First-principles data

Q: What does ωB97X-D3(BJ) give for the reaction of SiBr₄ with Si₂Cl₆ to form SiBr₃SiCl₃ and SiBrCl₃ in the gas phase?
A: The ΔS_r(T = 298 K, P = 1 bar) is 13.3 J/(mol K) and the ΣZPE(products) − ΣZPE(reactants) is 0.2 kJ mol⁻¹.

Task: estimate the r2SCAN ΔSCF on r2SCAN+rVV10 geometries result for a C atom (bonded to 2 H, N and C; one of 4 alike) of intact adsorbed Hf(NEtMe)4 on bare cubic TaN(100), distorted (coverage 0.65 per nm²) (remark: its lab check passed, but had no case like this; the thin slab distorts; the surface is metastable, as it has a lower form; the slab is probably too thin, so it may be 0.4 eV off; the hole is probably overscreened in this small cell).
Answer: E_B(C 1s) (E_F = 0, calibrated to one experimental line) 286.62 eV

Q: What does HSE06 + transition-state theory with r2SCAN prefactors give for interstitial H in amorphous Ga-Zn oxide (Ga:Zn = 1:2) (remark: a learned potential made the glass; the activation energy is too high, to judge by measurements)?
A: The standard deviation among samples of the activation energy of the defect diffusivity D, charge +1, 100 to 400 °C is 0.16 eV.

Task: estimate the rev-vdW-DF2//r2SCAN+rVV10 result for the reaction Si-H* + InCp → Si-In* + CpH (ligand exchange on a hydrogen-ended surface) on Si(100)-(2×1), with one H on each dimer atom (1.18 nm² cell) (remark: not checked against measurements).
Answer: initial-state adsorption energy ΔE_ads (negative if energetically favourable) -0.33 eV, E(separated products) − E(separated reactants) 0.69 eV, pre-desorption reaction energy E_rxn (vs. separated reactants) 0.20 eV and energy required to desorb the gaseous product 0.49 eV

Task: estimate the DFT-r2SCAN result for a complex of one oxygen vacancy and one added nitrogen atom near the boundary between an amorphous Al₂O₃ film and bixbyite-phase In₂O₃(001) (distance from interface 1 into the amorphous Al₂O₃: 1.2 Å) (remark: one site in one model; the passivant doesn't stay bonded at the defect; includes a wider rearrangement of the stack; the same calculation in HSE06 missed its lab check).
Answer: E_V-referenced ε(+5/+4) of bixbyite In₂O₃ 0.44 eV

Q: What does HSE06 on r2SCAN geometries give for the recoil ejection of HfF(OH) from the surface of amorphous HfO2 with 6.7 OH per nm², then modified (added HF: 1.7 per nm²) (HfF(OH) recoiling as a unit along the outward normal, bound to the surface by 4 Hf–O bonds, its Hf initially 2.06 Å below the uppermost atom, 1.19 nm² supercell at 0 K) (remark: not checked against measurements; a learned potential made the glass)?
A: The unrelaxed binding energy of HfF(OH) (cost of removal as a neutral unit, all atoms fixed) is 15.88 eV.

Task: estimate the DFT-PBEsol result for diffusion of interstitial Mo in rutile GeO₂ (space group #136) (path: the lowest for long-range travel along one line, charge +2) (remark: a rival form or path lies close; the supercell may bias an open shell's anisotropy; not checked against measurements).
Answer: lowest principal value of the migration dipole tensor, P_saddle − ⟨P_ground⟩ with the ground state averaged over its orientations (positive when it dilates the lattice) -23.4 eV, ΔP_2 (ΔP_1 ≤ ΔP_2 ≤ ΔP_3), principal values of the saddle-point elastic dipole minus the orientation-averaged ground-state dipole, positive = expansive -8.1 eV and largest eigenvalue of ΔP_ij = P_ij(saddle) − ⟨P_ij(ground state)⟩ averaged over orientations (positive for lattice expansion) 4.5 eV

Q: What does HSE06 (partly with r2SCAN force constants) + T-matrix and Boltzmann transport give for interstitial Ar in C (space group #227) (neutral, defect concentration 1 × 10²⁰ cm⁻³) (remark: the same calculation in r2SCAN missed its lab check; from a small supercell, whose images affect the defect strongly)?
A: The 300 K lattice thermal conductivity with phonon MFPs boundary-limited to 20 nm is 60.9 W/(m·K), the 300 K lattice thermal conductivity with phonon MFPs boundary-limited to 100 nm is 156 W/(m·K) and the 300 K lattice thermal conductivity with phonon MFPs boundary-limited to 1000 nm is 299 W/(m·K).

Task: estimate the LAK on r2SCAN geometries result for an O atom (bonded to 1 In and 3 Zn; 3.85 Å from the defect) at interstitial H (charge -1; as H on metal; nearest metals Zn at 1.6 Å, Zn at 1.9 Å, In at 2.2 Å, Zn at 3.0 Å and In at 3.4 Å) in In-Zn-O in the amorphous phase (In:Zn at. ratio 1:2) (remark: such values missed their lab check; a learned potential made the glass; usually not the lowest form at this charge).
Answer: nuclear quadrupole coupling constant C_Q of ¹⁷O 1.46 MHz

Q: What does r2SCAN ΔSCF give for Ti on Al's site next to Y on Al's site in wurtzite AlN (space group P63mc) (charge +1, atom: Y with 5 N at 2.15 to 2.96 Å, part of the defect) (remark: such values missed their lab check, which had only other elements)?
A: The ΔE_B(Y 3d) relative to Y_Al (q = 0) is 0.64 eV, the initial-state component of the Y 3d XPS chemical shift, referenced to yttrium substituting for aluminum in the 0 charge state is 0.68 eV and the final-state screening term in ΔE_B(Y 3d) relative to Y_Al(q = 0) is -0.04 eV.

Task: estimate the DFT-r2SCAN result for MgZnO₂ (Pmc2₁) with 6.25% Mo substitution for Zn (1.3×10²¹ cm⁻³) (ordered alloy, periodic array of neutral dopants, at the undoped r2SCAN lattice, site symmetry 1, no spin-orbit coupling) (remark: not checked against measurements; another form is close in energy, and other methods may prefer it; dopant states pin the Fermi level, so the carrier count is an estimate).
Answer: ΔE_V on doping (host-core aligned) -0.055 eV, remaining spectral weight at the top of the valence band 89 %, Mo character of the VBM 0.2 %, energy of the minority-spin valence band edge relative to the majority-spin edge 0.015 eV, E_C(doped) − E_C(undoped) with the host cores aligned -0.162 eV and remaining spectral weight at the bottom of the conduction band 63 %

Task: estimate the LAK on r2SCAN geometries result for an O atom (bonded to 4 In; 2.97 Å from the defect) at interstitial H (charge -1; as a hydroxyl; nearest metals In at 2.6 Å, In at 2.7 Å, In at 2.7 Å, In at 3.0 Å and In at 3.1 Å) in non-crystalline In–Ga–Zn oxide with [In]:[Ga]:[Zn] = 4:1:1 (remark: such values missed their lab check; a learned potential made the glass; it may ionize in a larger cell; metals trap two of the electrons, and in HSE06 such forms are almost never as stable as charge +1).
Answer: nuclear quadrupole coupling constant C_Q of ¹⁷O -1.82 MHz

Task: estimate the r2SCAN+rVV10 result for the band of the O-H stretch of OH bonded to Al and In (one mode per cell) at the reacting site after the step O-H* + AlMe3 → O-AlMe2* + CH4 on a-InGaZnO₄ surface at a coverage of 6.9 OH/nm² (1.2 nm² supercell) (remark: such values missed their lab check in r2SCAN+rVV10; one small patch, and a learned potential made the glass; the product may have lower forms).
Answer: harmonic vibrational frequency 3839 cm⁻¹, Morse-estimated fundamental ν_01 3653 cm⁻¹ and harmonic freq. (deuterated, H → D) 2796 cm⁻¹

Task: estimate the DFT-r2SCAN result for a substrate-free layer, 1.18 nm thick, parallel to the (111) plane of Mo (space group #229) (13 atomic planes, ordered array of 5.8 N adatoms per nm² on the upper surface, at 300 K, current flow in the [101̄] direction, resolved by projecting onto atom-centered spheres).
Answer: layer-resolved ballistic conductance fraction (layer 12 from the top) 6.3 % and layer-resolved ballistic conductance fraction (layer 13 from the top) 9.7 %

Task: estimate the DFT-r2SCAN result for Si-site Nb at the Si core of the 90° Lomer dislocation in SiC (space group #216) (Burgers vector 1/2⟨110⟩, line along ⟨110⟩, glide plane (001), core structure: 5/7 ring, one defect per 12.3 Å of line) (remark: this method missed its lab check in Si; the crystal between the cell's cores is strongly sheared).
Answer: defect–dislocation binding energy at E_F = E_V + 0.34 eV, positive for attraction 1.51 eV and defect–dislocation binding energy at E_F = E_V + 1.66 eV, positive for attraction 1.76 eV

Task: estimate the RPBE ΔSCF on r2SCAN+rVV10 geometries result for a C atom (bonded to 3 H and C; one of 8 alike) of intact adsorbed Ta(NtBu)(NEt2)3 on bare (001) surface of C54-TiSi₂ (adsorbate coverage of 0.64 per nm²) (remark: not checked against measurements; the thin slab distorts; the surface is metastable, as it has a lower form; partly dissociated, with a bond stretched by over 18%; at best metastable, as a reacted form is lower; a bond of the surface opens; the hole is probably overscreened in this small cell; a charge-transfer final state, so the main line may lie higher).
Answer: core-level C 1s binding-energy shift (relative to C bonded to 3 H and C in gaseous Ta(NtBu)(NEt2)3, a mean over 8 such atoms, after adding the adsorbate-free surface's work function) -0.64 eV